First-principles data

amorphous oxide of Ga and Zn in the atomic ratio 2:1, Ga atom (bonded to 4 O at 1.82 to 1.85 Å), defect-free, quenched sample 8 | r2SCAN with semicore states (remark: such values missed their lab check; a learned potential made the glass) | quadrupole coupling C_Q of ⁷¹Ga: -8.4 MHz
amorphous oxide of Ga and Zn in the atomic ratio 5:1, Ga atom (bonded to 4 O at 1.84 to 1.89 Å), defect-free, quenched sample 6 | r2SCAN with semicore states (remark: such values missed their lab check; a learned potential made the glass) | quadrupole coupling C_Q of ⁷¹Ga: 17.8 MHz
non-crystalline In–Ga–Zn oxide with [In]:[Ga]:[Zn] = 3:2:1, Ga atom (bonded to 4 O at 1.84 to 1.88 Å), defect-free, quenched sample 6 | r2SCAN with semicore states (remark: such values missed their lab check; a learned potential made the glass; the sign means little, as η is near 1) | quadrupole coupling C_Q of ⁷¹Ga: 14.9 MHz
amorphous oxide of In and Ga in the atomic ratio 1:5, Ga atom (with a share of the trapped electrons; neighbours O at 1.87, 1.91 and 1.94 Å; nearest metal Ga at 2.47 Å; 1.45 Å from the defect) at an O vacancy (charge 0; the missing O was bonded to 3 Ga; nearest metals Ga at 1.4 Å, Ga at 1.7 Å, Ga at 2.1 Å, Ga at 3.1 Å and Ga at 3.6 Å) | LAK on r2SCAN geometries (remark: such values missed their lab check; a learned potential made the glass) | quadrupole coupling C_Q of ⁷¹Ga: -21.9 MHz | field-gradient asymmetry η: 0.81
amorphous oxide of Ga and Zn in the atomic ratio 1:2, Ga atom (bonded to 4 O; 3.59 Å from the defect) at an O vacancy with one H 2.6 Å away (charge -1; as H on metal; the missing O was bonded to 4 Zn; the metals nearest to the vacant site are Zn at 1.5 Å, Zn at 1.6 Å, Zn at 1.8 Å, Zn at 2.1 Å and Zn at 3.5 Å) | HSE06 on r2SCAN geometries (remark: such values missed their lab check; a learned potential made the glass; metals trap two of the electrons, and in HSE06 such forms are almost never as stable as charge +1) | quadrupole coupling C_Q of ⁷¹Ga: 10.9 MHz
Ga2O3 in the amorphous phase, Ga atom (neighbours O at 1.80, 1.82, 1.82 and 1.88 Å; nearest metal Ga at 2.89 Å; 2.51 Å from the defect) at interstitial H (charge +1; as a hydroxyl; nearest metals Ga at 2.5 Å, Ga at 2.5 Å, Ga at 2.8 Å, Ga at 2.9 Å and Ga at 3.2 Å) | HSE06 on r2SCAN geometries (remark: such values missed their lab check; a learned potential made the glass; includes a lasting rearrangement of the glass) | quadrupole coupling C_Q of ⁷¹Ga: 21.3 MHz | field-gradient asymmetry η: 0.59
non-crystalline In–Ga–Zn oxide with [In]:[Ga]:[Zn] = 1:2:1, Ga atom (bonded to 5 O at 1.90 to 1.99 Å), defect-free, quenched sample 6 | LAK on r2SCAN geometries (remark: such values missed their lab check; a learned potential made the glass) | quadrupole coupling C_Q of ⁷¹Ga: -13.3 MHz
amorphous oxide of Ga and Zn in the atomic ratio 1:1, Ga atom (bonded to 4 O; 3.87 Å from the defect) at an O vacancy holding two H (charge 0; as two H on metals; the missing O was bonded to 2 Ga and 1 Zn; nearest metals Ga at 1.8 Å, Zn at 2.0 Å, Zn at 3.0 Å, Zn at 3.1 Å and Ga at 3.2 Å) | DFT (r2SCAN) (remark: such values missed their lab check; a learned potential made the glass; includes a lasting rearrangement of the glass) | quadrupole coupling C_Q of ⁷¹Ga: 12.8 MHz | field-gradient asymmetry η: 0.74
amorphous In-Ga oxide (In:Ga = 1:2), Ga atom (bonded to 4 O; 3.59 Å from the defect) at interstitial H (charge -1; as H on metal; nearest metals In at 1.7 Å, In at 2.3 Å, Ga at 3.0 Å, In at 3.1 Å and Ga at 3.1 Å) | LAK on r2SCAN geometries (remark: such values missed their lab check; a learned potential made the glass; usually not the lowest form at this charge) | quadrupole coupling C_Q of ⁷¹Ga: 15.4 MHz
amorphous In-Ga-Zn oxide (In:Ga:Zn = 2:3:1), Ga atom (bonded to 4 O; to 5 O without the defect; 2.13 Å from the defect) at interstitial H (charge -1; as a hydroxyl; nearest metals Ga at 2.1 Å, Ga at 2.3 Å, In at 2.4 Å, Zn at 2.7 Å and Zn at 3.2 Å) | DFT (r2SCAN) (remark: such values missed their lab check; a learned potential made the glass; the structure isn't a minimum in HSE06; metals trap two of the electrons, and in HSE06 such forms are almost never as stable as charge +1) | quadrupole coupling C_Q of ⁷¹Ga: 23.8 MHz | field-gradient asymmetry η: 0.39
non-crystalline In–Ga–Zn oxide with [In]:[Ga]:[Zn] = 1:4:1, Ga atom (bonded to 4 O; to 5 O without the defect; 3.23 Å from the defect) at interstitial H (charge -1; as H on metal; nearest metals Ga at 1.7 Å, Zn at 1.9 Å, Ga at 2.5 Å, Ga at 2.6 Å and Ga at 3.2 Å) | LAK on r2SCAN geometries (remark: such values missed their lab check; a learned potential made the glass; usually not the lowest form at this charge) | quadrupole coupling C_Q of ⁷¹Ga: 15.5 MHz